harmonic transition-state theory on RPBE//rev-vdW-DF2 gives the reaction Zr(CH3C(CH2)CH3)F3* → ZrF3* + CH3C(CH2)CH3* on Al-terminated D023-ZrAl3(110) a log10(k1/s⁻¹), forward step, T = 200 °C of -1.1, a log10(k1/s⁻¹), forward step, T = 300 °C of 1.4, a log10(k1/s⁻¹), forward step, T = 400 °C of 3.1 and a log10(k_rev/s⁻¹) at 300 °C, per site at unit coverages of 4.7.